First-principles data

antimony adatom on free-standing single-layer 1T-SnSe2 was studied in r2SCAN+rVV10 (remark: a shallow level, mostly set by the cell's size; depends on the cell's size; such values missed their lab check), where its (+/0) level relative to the valence band maximum equals 0.76 eV, its (+/0) level's depth below the conduction band minimum equals 0.34 eV and its vacuum-aligned ε(+1/0) equals -5.57 eV.
Within DD-r2SCAN, C on N's site next to interstitial H in BN (F-43m) (in its lowest form at each charge) (remark: the pair may not be bound; not checked against measurements) is found to have a (0/2−) level relative to the valence band maximum of 5.89 eV, a pressure coefficient of ε(0/-2) − E_V of 11 meV/GPa and a shift per unit pressure of the (0/-2) trap depth measured from the conduction band edge, E_C − E_T of -7 meV/GPa.
A defect pair of a vacancy on the silicon sublattice and germanium replacing silicon in beta-N4Si3 (most stable configuration of each charge state) was studied in HSE06 (remark: not checked against measurements), where its (−/2−) level relative to the valence band maximum equals 1.64 eV, its pressure coefficient of ε(-1/-2) − E_V equals 1 meV/GPa and its shift per unit pressure of the (-1/-2) trap depth measured from the conduction band edge, E_C − E_T equals 13 meV/GPa.
yttrium interstitial in amorphous SiO2 (cell average, taking the minimum-energy configuration from each cell) was studied in HSE06 on r2SCAN geometries (remark: not checked against measurements; a learned potential made the glass), where its (3+/+) level relative to the valence band maximum equals 3.02 eV and its (+/0) level relative to the valence band maximum equals 5.59 eV.
Co on Mo's site in free-standing monolayer 2H-MoS2 was studied in rev-vdW-DF2 (remark: such values missed their lab check), where its (2+/+) level relative to the valence band maximum equals -0.52 eV, its (2+/+) level's depth below the conduction band minimum equals 2.25 eV, its vacuum-aligned ε(+2/+1) equals -6.68 eV, its (+/0) level relative to the valence band maximum equals 0.33 eV, its (+/0) level's depth below the conduction band minimum equals 1.40 eV and its vacuum-aligned ε(+1/0) equals -5.83 eV.
A defect pair of interstitial hydrogen and magnesium replacing aluminum in AlN (most stable configuration of each charge state) was studied in r²SCAN (remark: the pair may not be bound; not checked against measurements), where its (0/2−) level relative to the valence band maximum equals 3.37 eV, its pressure coefficient of ε(0/-2) − E_V equals 8 meV/GPa and its shift per unit pressure of the (0/-2) trap depth measured from the conduction band edge, E_C − E_T equals 34 meV/GPa.
Within HSE06, interstitial nitrogen in baddeleyite (O2Zr) (most stable configuration of each charge state) (remark: not checked against measurements) is found to have a (+/−) level relative to the valence band maximum of 2.55 eV, a pressure coefficient of ε(+1/-1) − E_V of 7 meV/GPa and a shift per unit pressure of the (+1/-1) trap depth measured from the conduction band edge, E_C − E_T of -11 meV/GPa.
Within HSE06, nitrogen replacing oxygen in bixbyite In2O3 (Ia-3) (remark: the host's gap may be too narrow; not checked against measurements) is found to have a (3+/2+) level relative to the valence band maximum of 1.27 eV, a (3+/2+) level's depth below the conduction band minimum of 1.34 eV, a (0/−) level relative to the valence band maximum of 1.92 eV and a (0/−) level's depth below the conduction band minimum of 0.69 eV.